Computed values

## bixbyite indium oxide, Si_In-Zn_In pair, charge +1, spin 1/2, on the In site with 6 O at a mean 2.19 Å and the In site with 6 O at a mean 2.19 Å, about C1 symmetry, nucleus: In with 6 O at 2.10 to 2.29 Å, 2.2 Å from the atom with the most spin
PBEsol on HSE06 geometries results
remark: a lower, rearranged state exists; the isotropic part lacks core polarization
isotropic ¹¹⁵In hyperfine coupling a: -69.2 MHz
axial ¹¹⁵In hyperfine coupling b (A∥ = a + 2b): 0.88 MHz

## InP (indium phosphide), O_P-S_P pair, charge +1, spin 1/2, about Cs symmetry, nucleus: In with 1 O at 2.31 Å and 3 P at 2.56 to 2.58 Å, 3.73 Å from the atom with the most spin
PBEsol on HSE06 geometries results
remark: this charge is never the stable one; the isotropic part lacks core polarization
isotropic ¹¹⁵In hyperfine coupling a: 338 MHz
axial ¹¹⁵In hyperfine coupling b (A∥ = a + 2b): 19.7 MHz